rev-vdW-DF2 predicts that Si(OH)(OtBu)3 adsorbed on bare Cu(111) (undissociated, 0.67 molecules/nm²) has a shortest bond length between an O atom of the adsorbate and an Cu atom of the surface of 2.16 Å.

r2SCAN+rVV10 with HSE06 band edges gives N at an interstitial site in alpha-SnO (chemical potentials referenced to the elemental phases) (remark: an unsure finite-size correction; a lower state may be missing; not checked against measurements) a formation energy ΔE_f with the Fermi level at the center of the bandgap of 1.79 eV and a most stable charge state with the Fermi level at midgap of -1 e.

DFT (r2SCAN) gives wurtzite-structure Al0.75Sc0.25N with 6.25% cation-site occupancy by hafnium and 2.08% charge-compensating metal-site vacancies (film orientation (0001), 0% biaxial strain, single quasi-random Al32Sc12Hf3N48 supercell, mono-domain) (remark: not checked against measurements) an e33 of 2.67 C/m², an e31 of -0.65 C/m², an e15 of -0.20 C/m² and an e31,f of -2.16 C/m².

PBEsol on r2SCAN geometries gives Pt replacing Ti in TiSi2 (space group Fddd, #70) (remark: not checked against measurements) a solution energy of Pt relative to bulk Pt and bulk Ti of 1.20 eV.